| Compound | Symmetry | Case | Method | Remark | Q (V_Ti mechanism, equilibrium, Ti-rich, from the most stable site) [eV] | Activation energy for Ti-vacancy-mediated diffusion at equilibrium under Si-rich conditions, referenced to the most stable site [eV] |
|---|---|---|---|---|---|---|
| TiSi | Pnma, no. 62 | solute Pt atoms, chemical-potential range limited by precipitation of the pure elements or by vacancies forming spontaneously, without other compounds as competing phases | optB86b-vdW on r2SCAN geometries | the same calculation in r2SCAN missed its lab check | 8.91 | 4.40 |